LaNpN3 (space group Imma) | r2SCAN | size of the spin moment per neptunium atom with spin-orbit interaction included 1.12 μ_B
Sr2MnPt4Si3 (space group P-4m2) | r2SCAN | size of the spin moment per manganese atom with spin-orbit interaction included 3.88 μ_B
Fr2OsBrClF4 (space group Fmm2) | r2SCAN | size of the spin moment per osmium atom with spin-orbit interaction included 0.93 μ_B
HgOsCl5 (space group P-1) | r2SCAN+rVV10 | size of the spin moment per osmium atom with spin-orbit interaction included 0.13 μ_B | net spin moment μS from a spin-orbit calculation 0.24 μB per formula unit
FeInIrO6 (space group P-31c) | r2SCAN+U | size of the spin moment per iron atom with spin-orbit interaction included 4.01 μ_B | size of the spin moment per iridium atom with spin-orbit interaction included 0.90 μ_B
Rb4HgF7 (space group C2/m) | r2SCAN | size of the spin moment per mercury atom with spin-orbit interaction included 0.32 μ_B
ScNiIrAl (space group F-43m) | r2SCAN | size of the spin moment per nickel atom with spin-orbit interaction included 0.32 μ_B | net spin moment μS from a spin-orbit calculation 0.36 μB per formula unit
CeCuSn (space group P63/mmc) | r2SCAN | size of the spin moment per cerium atom with spin-orbit interaction included 1.00 μ_B | net spin moment μS from a spin-orbit calculation 1.03 μB per formula unit
K3HgNp2O9 (space group P-3m1) | r2SCAN | size of the spin moment per neptunium atom with spin-orbit interaction included 0.47 μ_B
K3TlCu2F9 (space group C2) | r2SCAN+U | size of the spin moment per thallium atom with spin-orbit interaction included 0.16 μ_B | size of the spin moment per copper atom with spin-orbit interaction included 0.73 μ_B
Hf4CoSi (space group I422) | r2SCAN | size of the spin moment per cobalt atom with spin-orbit interaction included 1.18 μ_B
Tl2CuCrBr6 (space group Fm-3m) | r2SCAN+U+rVV10 | size of the spin moment per chromium atom with spin-orbit interaction included 3.10 μ_B
Ti2TaZn6 (space group P6/mmm) | r2SCAN | size of the spin moment per titanium atom with spin-orbit interaction included 0.44 μ_B
KNaWF6 (space group P-31c) | r2SCAN+U | size of the spin moment per tungsten atom with spin-orbit interaction included 0.92 μ_B | net spin moment μS from a spin-orbit calculation 1.92 μB per formula unit
Ba2USe2S2 (space group I4/mmm) | r2SCAN+rVV10 | size of the spin moment per uranium atom with spin-orbit interaction included 1.66 μ_B | net spin moment μS from a spin-orbit calculation 1.85 μB per formula unit
FePdPtZn (space group I-4m2) | r2SCAN | size of the spin moment per iron atom with spin-orbit interaction included 3.41 μ_B | size of the spin moment per palladium atom with spin-orbit interaction included 0.24 μ_B | size of the spin moment per platinum atom with spin-orbit interaction included 0.29 μ_B | net spin moment μS from a spin-orbit calculation 3.84 μB per formula unit